According to r2SCAN, Hf3Zn4Ga2 (C2/m, No. 12) has a N(E_F) including spin-orbit coupling of 0.34 per eV per atom. According to r2SCAN, ordered Sr0.5Ca0.5PtZn (P-3m1, No. 164) has a N(E_F) including spin-orbit coupling of 0.36 per eV per atom. According to r2SCAN, La4Ag2Au3 (C2/m, No. 12) has a N(E_F) including spin-orbit coupling of 0.80 per eV per atom. At the r2SCAN level, BaSrAuZn (Amm2, No. 38) shows a N(E_F) including spin-orbit coupling of 0.65 per eV per atom. At the r2SCAN+rVV10 level, LaYAg2Bi4 (P4mm) shows a N(E_F) including spin-orbit coupling of 0.30 per eV per atom. According to r2SCAN, Y2Ir3Al5 (Cmc2_1, No. 36) has a N(E_F) including spin-orbit coupling of 0.48 per eV per atom and a cohesive energy with SOC of 5.41 eV per atom. At the r2SCAN level, Fe2Ni2Ir5 (C2/m) shows a N(E_F) including spin-orbit coupling of 0.86 per eV per atom and a cohesive energy with SOC of 5.62 eV per atom. According to r2SCAN, SrCaPtAg (Amm2, No. 38) has a N(E_F) including spin-orbit coupling of 0.40 per eV per atom. At the r2SCAN level, Y2Ni4Ge3Sb (P-4m2, No. 115) shows a N(E_F) including spin-orbit coupling of 0.49 per eV per atom. According to r2SCAN, Sc2CoIr3Si4 (P-4m2, No. 115) has a N(E_F) including spin-orbit coupling of 0.58 per eV per atom and a cohesive energy with SOC of 5.96 eV per atom. According to r2SCAN, La2Pt6AlGe (C2/m) has a N(E_F) including spin-orbit coupling of 0.35 per eV per atom. According to r2SCAN, CaHfRh4Si4 (P4/mmm, No. 123) has a N(E_F) including spin-orbit coupling of 0.21 per eV per atom and a cohesive energy with SOC of 5.77 eV per atom.